{"compound": "amorphous form of InGaZnO4", "system": "O atom (bonded to 1 In, 1 Ga and 1 Zn at 1.89 to 2.18 Å), defect-free quenched configuration #5", "method": "r2SCAN meta-GGA", "remark": "such values missed their lab check; a learned potential made the glass", "C_Q(¹⁷O) [MHz]": 3.59, "asymmetry parameter of the nuclear quadrupole interaction": 0.65}
{"compound": "fluorinated monoclinic ZrO2(-111), with 18.0 F per nm²", "system": "etch step HBr(g) → Br (on 1 Zr) + H (on 1 O) (HBr splitting its H-Br bond, starting over Zr and O), A_cell = 1.33 nm²", "method": "r2SCAN+rVV10", "remark": "not checked against measurements; a lower path may exist; a surface atom is also pulled from its site; the surface is metastable, as it has a lower form", "E_a (from the adsorbed state) [eV]": 1.51, "ΔE‡ measured from the separated reactants [eV]": 1.16, "energy barrier for the reverse reaction [eV]": 0.28, "effective barrier (largest energy rise from an earlier to a later state along the pathway) [eV]": 1.51}
{"compound": "gas-phase reaction In(nPr)Cl2 → InHCl2 + propene", "method": "PBE0-D3(BJ)", "modulus of the imaginary harmonic frequency of the transition structure [cm⁻¹]": 947, "C-H distance of the breaking bond at the TS [Å]": 1.699, "In-C distance of the breaking bond at the TS [Å]": 2.262, "R_TS(In-H) for bond formation [Å]": 1.859}
{"compound": "diamond-cubic Ge", "system": "Ti interstitial, ground-state structure at each charge state q", "method": "r2SCAN meta-GGA", "lowest principal value of the elastic dipole tensor for q = +2, E_F = E_VBM (positive = expansive) [eV]": 7.5, "middle eigenvalue of the elastic dipole tensor, charge state +2, E_F at the valence band maximum (positive for lattice expansion) [eV]": 7.5, "largest principal value of the elastic dipole tensor in charge state +2 with the Fermi level at the VBM (positive for lattice expansion) [eV]": 8.1}
{"compound": "indium zinc oxide (amorphous, 1 In per 1 Zn)", "system": "O atom (bonded to 4 In; 1.66 Å from the defect) at interstitial H (charge +1; as a hydroxyl; nearest metals Zn at 2.4 Å, In at 2.5 Å, Zn at 2.6 Å, In at 2.6 Å and In at 2.7 Å)", "method": "HSE06 on r2SCAN geometries", "remark": "such values missed their lab check; a learned potential made the glass; the sign means little, as η is near 1", "C_Q(¹⁷O) [MHz]": -1.34}
{"compound": "clean (100)-oriented TiN surface", "system": "reaction MoO2Cl2 → MoO2Cl* + Cl* at a full inhibitor layer of CF3COOH (bound by CF3COOH → C2O2F3* + ½ H2; 5.6 per nm²), in-plane cell area 1.78 nm²", "method": "optB88-vdW//r2SCAN+rVV10", "remark": "not checked against measurements", "adsorbed-product state energy with respect to the isolated reactants [eV]": 2.54}
{"compound": "perovskite-type BaTiO3 in which calcium replaces 3 of the barium atoms in 8 formula units", "system": "single quasirandom supercell optimized at zero stress, Pmm2, pseudocubic axes ordered a ≤ b ≤ c", "method": "r2SCAN+rVV10", "remark": "not checked against measurements; the perovskite cell's tilts and polarity may come from its cation order; the cell is polar, so this may be a frozen ferroelectric's response; includes local shifts around the defects", "P_ion (formal charges) [μC/cm²]": 32.5}
{"compound": "3C-SiC (space group F-43m) doped with 1.5×10²¹ cm⁻³ In occupying 3.12% of the C sites", "system": "non-SOC calculation, ordered array of neutral impurities, host at its undoped r2SCAN lattice constants", "method": "r2SCAN meta-GGA", "remark": "not checked against measurements", "calculated mean energy of the lowest minority-spin impurity band in the gap (above the valence band edge) [eV]": 1.55, "calculated bottom of the lowest minority-spin impurity band in the gap (above the valence band edge) [eV]": 1.41, "calculated top of the lowest minority-spin impurity band in the gap (above the valence band edge) [eV]": 1.88, "electron filling of the lowest-energy minority-spin impurity band in the bandgap [%]": 99, "share on In of the lowest minority-spin impurity band in the gap [%]": 30, "percentage of the lowest-energy minority-spin dopant-induced gap band residing on atoms next to indium [%]": 26}